Calculated properties

Na2MgSi5O12 clinopyroxene, H_i
functional: HSE06
transition level above valence band (+1/-1): 4.76 eV
transition level below conduction band (+1/-1): 2.24 eV

orthorhombic SrBi2Ta2O9 in Cmc21, Sr_Bi
functional: DD-RSH-CAM
remark: further charges may be stable
transition level above valence band (+3/+2): 1.54 eV
transition level below conduction band (+3/+2): 3.00 eV
transition level above valence band (+2/-1): 1.64 eV
transition level below conduction band (+2/-1): 2.90 eV

CdS0.625Te0.375 in P63mc, configurationally random alloy
functional: r2SCAN+rVV10
formation energy: -0.66 eV/atom

yttrium magnesium indium telluride (YMgInTe3) in Cmcm, (011)-oriented surface, top layer Mg, then Te
functional: r2SCAN+rVV10
filled surface states above valence top: 0.11 eV
tensile surface stress averaged over directions: 0.2 N/m

yttrium gallium telluride (Y6GaTe5) in C2/m, (10-1)-oriented surface, top layer Y, then Y4GaTe5
functional: r2SCAN+rVV10
work function: 3.19 eV

hafnium gallium nitride (Hf3GaN) in Cmcm, (130)-oriented surface, top layer Ga, then Hf
functional: r2SCAN
surface energy: 1.85 J/m2

tetragonal Mg2TiO4, Va_Mg, site 4a at 0 0.25 0
functional: HSE06
transition level above valence band (+3/+2): 0.61 eV
transition level below conduction band (+3/+2): 4.62 eV
transition level above valence band (+2/+1): 1.10 eV
transition level below conduction band (+2/+1): 4.14 eV
transition level above valence band (-1/-2): 1.50 eV
transition level below conduction band (-1/-2): 3.73 eV

CsSbF4 in Pbam, interstitial H, in the growth that favours it most
functional: r2SCAN with HSE06 band edges
formation energy with Fermi level in mid gap: 1.47 eV

Sc2Se2S in C2/m, Va_Sc, site 2d at 0 0.5 0.5, in the growth that favours it most
functional: r2SCAN with HSE06 band edges
remark: further charges may be stable
formation energy with Fermi level at valence band top (charge +1): 2.45 eV
formation energy with Fermi level at valence band top (charge 0): 3.01 eV
formation energy with Fermi level at valence band top (charge -1): 3.06 eV
formation energy with Fermi level at valence band top (charge -3): 3.55 eV

fergusonite LaNbO4 in C2/c, Mg on La's site, in the growth that favours it most
functional: r2SCAN with HSE06 band edges
formation energy with Fermi level in mid gap: 1.23 eV

sodium strontium osmium oxide (NaSr2OsO6) in P21/c, (010)-oriented surface, top layer O, then O
functional: r2SCAN
moment within spheres of topmost atoms (Os): 0.26 μB

beta-Li3PO4, O_i, in the growth that favours it most
functional: r2SCAN with HSE06 band edges
formation energy with Fermi level at valence band top (charge +2): 2.54 eV
formation energy with Fermi level at valence band top (charge +1): 2.24 eV
formation energy with Fermi level at valence band top (charge 0): 3.59 eV
formation energy with Fermi level at valence band top (charge -1): 7.67 eV
formation energy with Fermi level at valence band top (charge -2): 12.22 eV